Computed values

Q: What does HSE06 hybrid DFT give for a La<sub>Hf</sub> center in monoclinic HfO<sub>2</sub> (total spin moment of 3 μB in the +2 charge state and 2 μB in the +1 charge state) (remark: the same atoms are lower as another defect; the host also self-traps holes; from an extrapolated curve; such barriers missed their lab check, and real ones can be far lower)?
A: The classical hole-capture energy barrier from the crossing of the configuration-coordinate curves, initial charge +1 is 0.17 eV and the activation barrier for capture of a hole at charge +1, Marcus model is 0.18 eV.

Q: What does transition-state theory with Eckart tunneling on ωB97M-V//ωB97X-D3(BJ) give for the gas-phase reaction Al(CH3CH(CH3)O)(CH3)2 + cyclo[CH2SiH2CH2SiH2] → Al(CH2SiH2CH2SiH2CH3)(CH3CH(CH3)O)(CH3) (second reactant: a molecular model of a carbosilane ring of two Si; surface modeled: a low-k organosilicate) (remark: not checked against measurements; another of the model's groups binds in the highest saddle, which may lie too low)?
A: The log10 of the high-pressure-limit rate constant (cm³ molecule⁻¹ s⁻¹) at 100 °C is -30.2, the log10 of the high-pressure-limit rate constant (cm³ molecule⁻¹ s⁻¹) at 200 °C is -27.3, the log10 of the high-pressure-limit rate constant (cm³ molecule⁻¹ s⁻¹) at 300 °C is -25.4 and the log10 of the high-pressure-limit rate constant (cm³ molecule⁻¹ s⁻¹) at 400 °C is -24.0.

Task: estimate the rev-vdW-DF2 result for the band of the C-H stretch of CH3 bonded to Ru and Si (the highest in wavenumber of 3 such; 2 modes per cell) at the reacting site before the step Cl* + SiMe3* → SiMe3Cl (earlier: SiMe3Cl dissociates at its bond to Cl) on clean Ru(0001) (cell area 1.0 nm²) (remark: not checked against measurements).
Answer: per-cell infrared absorption intensity for light polarized normal to the surface 5.5 km/mol

Q: What does harmonic transition-state theory on optB88-vdW//rev-vdW-DF2 give for the reaction CH3OH* → CH3* + OH* on Si-terminated tetragonal MoSi2(112) (remark: the same calculation in rev-vdW-DF2 missed its lab check on barriers)?
A: The log10 of the forward rate coefficient in s⁻¹ at 200 °C is 6.8, the log10 of the forward rate coefficient in s⁻¹ at 300 °C is 8.1, the log10 of the forward rate coefficient in s⁻¹ at 400 °C is 9.1, the 300 °C reverse rate constant per site at unit coverages, log10(k/s⁻¹) is -12.4 and the log₁₀ of the surface reaction probability per collision from the gas phase at 300 °C is -2.5.

Q: What does DD-RSH-CAM give for a Cl<sub>i</sub> center in bixbyite In<sub>2</sub>O<sub>3</sub> (Ia-3, #206) (remark: a lower state may be missing; a further charge may be stable; this method missed its lab check)?
A: The maximum stable charge state is 3 e and the minimum stable charge q<sub>min</sub> is -1 e.

Q: What does r2SCAN+rVV10 give for the reaction [C6H5S]* + RuO4 → [C6H5S]ORuO3* at a full inhibitor layer of benzenethiol (bound by PhSH → C6H5S* + ½ H2; 5.4 per nm²), less one molecule per cell, on clean Cu(111) (1.48 nm² supercell) (remark: not checked against measurements)?
A: The ΔE, separated reactants → adsorbed products is -2.06 eV.

Task: estimate the optB88-vdW//rev-vdW-DF2 result for dissociation of adsorbed TiCl<sub>4</sub> into TiCl<sub>3</sub>* and Cl* on Si-terminated C54 TiSi<sub>2</sub>(111) (remark: this method puts whole depositions too far uphill).
Answer: ΔE of reaction with adsorbates at infinite separation -0.09 eV

Q: What does transition-state theory on HSE06-D3(BJ)//r2SCAN+rVV10 give for the reaction SiH2Cl2(g) → SiHCl2* + H* (dissociative adsorption) at the two atoms of the upper terrace's last dimer (bare Si and bare Si) on clean Si(001)-2×1 with rebonded SB steps (4.73 nm² cell) (remark: r2SCAN+rVV10 missed its lab check on barriers; the steps were kept buckled, though a level form with spins is lower in some methods)?
A: The base-10 logarithm of the rate constant (s⁻¹) at 800 °C, with the adsorbed state as the initial state is 10.0 and the base-10 logarithm of the rate constant (s⁻¹) at 1000 °C, with the adsorbed state as the initial state is 10.3.

Q: What does HSE06 hybrid DFT give for a near-interface Ga dangling bond backed by three N, SiO<sub>2</sub> on the polar faces of Al<sub>0.25</sub>Ga<sub>0.75</sub>N (0.6 Å into the Al0.25Ga0.75N from interface 1, the metal face, (0001), of Al0.25Ga0.75N against SiO2, total charge 0, reaction: Ga• + H2 → Ga-H + H) (remark: one path at one site in one model; the H2 is bound to the site; the released atom ends up bonded, not free; not checked against measurements)?
A: The activation barrier in the forward direction is 1.31 eV, the barrier height for the reverse reaction is 1.21 eV and the ΔE = E<sub>final</sub> − E<sub>initial</sub> is 0.10 eV.

Task: estimate the rev-vdW-DF2 result for Si<sub>2</sub>H<sub>6</sub> on p(2×1)-O/Mo(110), 0.5 ML O in threefold hollows (molecular adsorption, coverage 0.89 nm⁻²) (remark: partly dissociated, with a bond stretched by over 18%).
Answer: shortest Si(adsorbate)-Mo(surface) bond length 2.58 Å

Q: What does HSE06 hybrid DFT give for zirconium-doped HfO<sub>2</sub> in the polar Pca2_1 phase, Zr on 75% of cation sites (zero stress, single Zr<sub>24</sub>Hf<sub>8</sub>O<sub>64</sub> SQS, single domain, axis 1 ∥ long axis, axis 3 ∥ P (fluorite reference)) (remark: not checked against measurements)?
A: The piezoelectric strain coefficient d<sub>33</sub> is -1.7 pm/V, the piezoelectric strain coefficient d<sub>31</sub> is -4.1 pm/V, the piezoelectric strain coefficient d<sub>32</sub> is -2.2 pm/V, the piezoelectric strain coefficient d<sub>15</sub> is -3.7 pm/V, the piezoelectric strain coefficient d<sub>24</sub> is 6.7 pm/V and the substrate-clamped piezoelectric response d33,f along c is -3.43 pm/V.

Q: What does HISS give for the fluorine-on-oxygen substitutional defect in amorphous indium-gallium-zinc oxide (In:Ga:Zn molar ratio of 1:3:6) (replacing O that was bonded to Zn at 1.97, 1.97, 1.98 and 2.07 Å, Fermi energy at the conduction band edge, with respect to ½F<sub>2</sub> and ½O<sub>2</sub>) (remark: a learned potential made the glass; not checked against measurements; one site in one model; the ion has left its site, so it's more like an interstitial near a neutral vacancy)?
A: The charged-state formation energy (q = -1) is 0.03 eV.

Q: What does ωB97M-V//r2SCAN+rVV10 with a CCSD(T) cluster correction give for the reaction SiH2(g) + H* → SiH3* (insertion in a surface bond) at a surface Si atom at a step's edge on H-covered 4H-SiC(000-1) surface with steps one bilayer high (2.62 nm² surface cell) (remark: not checked against measurements; a structure isn't fully relaxed)?
A: The TS energy vs. separated reactants is -0.63 eV.

Task: estimate the LAK + Boltzmann transport with a constant relaxation time result for hexagonal LuCd<sub>2</sub> (P6/mmm, #191) (r2SCAN-optimized geometry) (remark: the same calculation in r2SCAN missed its lab check on Hall coefficients for a constant mean free path; the lattice has imaginary phonons at 295 K in one or more functionals; the mean Hall coefficient's sign depends on the scattering that is assumed).
Answer: initial slope dρ_H/dB of the ordinary Hall resistivity for B ∥ a at 295 K (negative if electron-like) -0.958 ×10⁻¹⁰ m³/C, ordinary Hall coefficient R<sub>0</sub> in the low-field limit (T = 295 K, H ∥ c, negative for electrons) 2.42 ×10⁻¹⁰ m³/C and ordinary Hall coefficient R<sub>0</sub> in the weak-field limit at 295 K, averaged over directions (negative for electron-like carriers) 0.168 ×10⁻¹⁰ m³/C

Task: estimate the r2SCAN+rVV10 result for the band of the rock of SiH3 bonded to O (2 modes per cell) at the reacting site before the step O-H* + O-SiH3* → (O)2SiH2* + H2 (earlier: SiH3(NiPr2) binds at O-H and loses NiPr2 as HNiPr2) on amorphous SiO<sub>2</sub> with 4.1 OH/nm² (cell area 1.5 nm²) (remark: one small patch, and a learned potential made the glass; less sure, as it couples to atoms that were held).
Answer: contribution of the assigned motion to the band 75 %

Task: estimate the LC-ωPBE-D3(BJ)/SMD//B3LYP-D4 with no outer waters and a literature proton hydration energy result for [NbOF(OH)<sub>2</sub>(H<sub>2</sub>O)<sub>2</sub>] = [NbOF(OH)<sub>3</sub>(H<sub>2</sub>O)]⁻ + H⁺ in aqueous solution (remark: the same calculation in ωB97M-V/SMD missed its lab check; the method's mean absolute error on like measurements is 4.1 log units).
Answer: pKa (25 °C) 7.0

Q: What does DFT-LDA give for a rutile TiO<sub>2</sub> supercell (8 formula units) containing 1 oxygen vacancy and 2 Ga substituting for Ti ((101) film with in-plane lattice fixed to MoO<sub>2</sub>, most favorable arrangement found, P1 symmetry, in the ideal rutile frame, one domain, fixed-cell response at 0 K) (remark: the same calculation in r2SCAN+rVV10 missed its lab check; for one orientation of the dopants; undoped rutile TiO2 comes out much too soft)?
A: The mean zero-frequency dielectric permittivity ε(0) is 85.1, the total (electronic + ionic) out-of-plane dielectric constant is 51.6, the static dielectric constant along a is 69.8, the zero-frequency dielectric constant for E ∥ b is 129 and the static ε<sub>r</sub> along c is 56.0.

Q: What does PBE0-D3(BJ) give for the gas-phase reaction V(NtBu)(OMe)3 → V(NtBu)(OMe)2 + OMe?
A: The length of the V-O bond to the dissociating ligand before dissociation is 1.769 Å, the cumulative Wiberg-Mayer bond order of the leaving ligand to the remaining fragment is 0.90, the k<sub>rel</sub> (relaxed force constant) of the bond undergoing dissociation is 379 N/m, the q<sub>Bader</sub>(LG), reactant (LG = leaving group) is -0.54 e and the ΔE<sub>elec</sub> for dissociation into unrelaxed fragments is 386 kJ/mol.

Q: What does LAK on r2SCAN geometries give for an H atom (of a hydroxyl; nearest O at 1.046 and 1.45 Å; its O has Zn at 1.94 Å (which has 4 O), In at 2.13 Å (6 O), In at 2.31 Å (5 O)) at interstitial H (charge +1; as a hydroxyl; nearest metals Zn at 2.3 Å, Zn at 2.4 Å, In at 2.6 Å, In at 2.6 Å and In at 2.8 Å) in amorphous In-Ga-Zn oxide (In:Ga:Zn = 3:1:2) (remark: such values missed their lab check, which had only other elements; a learned potential made the glass)?
A: The ²H C_Q is 0.099 MHz and the electric-field-gradient (EFG) asymmetry η is 0.08.

Task: estimate the a mean-field microkinetic model on RPBE//rev-vdW-DF2 (worse than guessing on published processes) result for thermal ALD of Al3Ti on Al-terminated Al3Ti(110) from Ti(N(CH3)2)3Cp, then Al(C2H5)3 (doses: 10 Pa for 2 s then 100 Pa for 10 s, with 5 s purges) (remark: this model missed its lab check; the model has no sink for the precursor's carbon, so any that stays limits growth; saturation is unsure, as dense layers rebuild the surface; no growth of Al3Ti, with solid C favoured; that may be false, as this functional puts deposition too far uphill; not yet steady).
Answer: net per-cycle Al growth at 400 °C 0.00 atoms/nm² and net per-cycle Ti growth at 400 °C 0.00 atoms/nm²

Task: estimate the PBEsol (partly with r2SCAN force constants) + T-matrix and Boltzmann transport result for Al on B's site in BN (F-43m) (neutral) (remark: the same calculation in r2SCAN missed its lab check).
Answer: threshold defect concentration (10% decrease in lattice thermal conductivity κ<sub>lat</sub>, 300 K) 5.7e+18 cm⁻³ and threshold defect concentration (50% decrease in lattice thermal conductivity κ<sub>lat</sub>, 300 K) 1.2e+20 cm⁻³

Q: What does rev-vdW-DF2 with HSE06 band edges give for a La<sub>Mo</sub> center in 2H-MoSe<sub>2</sub> (Δμ<sub>i</sub> = 0 for all elements, relative to the elemental phases) (remark: not checked against measurements)?
A: The midgap formation energy is 1.01 eV and the thermodynamically stable charge state at E<sub>F</sub> = E<sub>VBM</sub> + E<sub>g</sub>/2 is -1 e.

Q: What does LAK on r2SCAN geometries give for low-density a-InGaZnO<sub>4</sub> (ρ = 5.53 g/cm³) (defectless) (remark: such values missed their lab check; a learned potential made the glass)?
A: The mean size of the quadrupole coupling C_Q of ⁶⁷Zn (highest of 8 quenched samples) is 27.2 MHz, the scatter (1σ) of the mean size of the quadrupole coupling C_Q of ⁶⁷Zn (over 8 quenched samples) is 1.8 MHz, the mean size of the quadrupole coupling C_Q of ⁷¹Ga (mean over 8 quenched samples) is 16.3 MHz, the mean size of the quadrupole coupling C_Q of ⁷¹Ga (lowest of 8 quenched samples) is 14.5 MHz, the mean size of the quadrupole coupling C_Q of ⁷¹Ga (highest of 8 quenched samples) is 17.6 MHz and the scatter (1σ) of the mean size of the quadrupole coupling C_Q of ⁷¹Ga (over 8 quenched samples) is 1.0 MHz.

Task: estimate the PBEsol on rescaled r2SCAN geometries result for an unsupported 1.87-nm-thick nanosheet with (110) faces, made of cubic Ta (Im-3m, #229) ([1-1-1] transport, 8 ML slab, 300 K) (remark: not checked against measurements).
Answer: conductance per unit width in the ballistic limit (Fermi energy shifted by -0.2 eV) 36.0 G₀/nm, conductance per unit width in the ballistic limit (Fermi energy shifted by -0.1 eV) 34.7 G₀/nm, conductance per unit width in the ballistic limit (Fermi energy shifted by +0.1 eV) 32.4 G₀/nm and conductance per unit width in the ballistic limit (Fermi energy shifted by +0.2 eV) 30.8 G₀/nm

Q: What does r2SCAN-D4//ωB97X-D3(BJ) give for the gas-phase dissociative electron attachment e⁻ + EtPO3H2 → CH3CH2P(O)OH + OH⁻ (parent molecule: ethylphosphonic acid) (remark: not checked against measurements)?
A: The thermochemical threshold at 0 K is 3.24 eV.

Q: What does r2SCAN meta-GGA give for a Ti<sub>Hf</sub> center in orthorhombic ordered Hf<sub>0.5</sub>Zr<sub>0.5</sub>O<sub>2</sub> (Cmmm, #65) (remark: this charge state isn't settled)?
A: The d<sub>min</sub>(Ti–O), q = +1 is 1.86 Å and the Ti off-site displacement, q = +1 is 0.19 Å.

Task: estimate the r2SCAN+rVV10 result for a substrate-free ZrO<sub>2</sub> film with a thickness of 8 cation layers, cut parallel to the (101) plane of the polar Pca21 crystal (polar axis along c, 4 H<sub>2</sub>O adsorbed on each surface per 37 Å² cell) (remark: not checked against measurements; it may have no barrier to the lower form; only metastable).
Answer: interplanar spacing of cation planes 1 and 2, indexed from the surface the polarization points toward 1.718 Å, interplanar spacing of cation planes 2 and 3, indexed from the surface the polarization points toward 1.871 Å, interplanar spacing of cation planes 3 and 4, indexed from the surface the polarization points toward 1.858 Å, interplanar spacing of cation planes 4 and 5, indexed from the surface the polarization points toward 1.843 Å, interplanar spacing of cation planes 5 and 6, indexed from the surface the polarization points toward 1.853 Å and interplanar spacing of cation planes 6 and 7, indexed from the surface the polarization points toward 1.842 Å

Task: estimate the LC-ωPBE-D3(BJ)/SMD//B3LYP-D4 result for the reaction of H<sub>3</sub>PO<sub>4</sub> with TiF<sub>3</sub>–OTi(OH)<sub>3</sub> (model compound for TiO<sub>2</sub>) that cleaves the Ti–O linkage in aqueous solution (pathway with the entering group first bound to the metal, at 1 M etchant with 3 more explicit waters) (remark: this method missed its lab check; the change with temperature is unreliable; the metal has fewer neighbors than in many solids, so may react far more easily than its film; the metal may hold too few waters; ωB97M-V's barriers on metals are below measured ones; forms with a further bridge, which can be much lower, were left out).
Answer: log10(k<sub>Eyring</sub>/s⁻¹) per bond at 80 °C with 1 mol/L etchant 7.5 and log10(k<sub>Eyring</sub>/s⁻¹) per bond at 160 °C with 1 mol/L etchant 7.9

Task: estimate the rev-vdW-DF2 result for the dissociation step *AlH(CH<sub>3</sub>)Br → *AlHBr + *CH<sub>3</sub> on the (111) facet of Al<sub>3</sub>Sc terminated by both Al and Sc (remark: this method missed its lab check).
Answer: activation energy from the adsorbed reactant 0.78 eV and apparent activation energy relative to the gas-phase reactant -1.01 eV

Q: What does ωB97M-V//ωB97X-D3(BJ) give for gaseous Si(NEtMe)(OMe)2 (name: (ethylmethylamido)dimethoxosilicon)?
A: The energy change of the cation on relaxation from the neutral geometry is -1.63 eV and the energy of the relaxed anion relative to the anion at the neutral geometry is -0.85 eV.

Task: estimate the RPBE result for cubic MgCu<sub>4</sub>In (F-43m, #216) (remark: not checked against measurements).
Answer: dimensionless electron–phonon coupling λ<sub>el</sub>-ph 0.399, transport e-ph coupling strength λ<sub>tr</sub> 0.393 and ω<sub>log</sub> 12.1 meV

Task: estimate the r2SCAN meta-GGA result for an In atom (bonded to 6 O; 2.73 Å from the defect) at an O vacancy holding one H (charge -1; as H on metal; the missing O was bonded to 2 In and 1 Zn; nearest metals In at 1.6 Å, In at 1.8 Å, Zn at 2.3 Å, In at 3.2 Å and In at 3.3 Å) in amorphous indium-zinc oxide (1:1 In:Zn) (remark: such values missed their lab check, which had only other elements; a learned potential made the glass; the structure isn't a minimum in HSE06; it may ionize in a larger cell; metals trap two of the electrons, and in HSE06 such forms are almost never as stable as charge +1).
Answer: QCC C_Q for In-115 101 MHz and electric-field-gradient (EFG) asymmetry η 0.71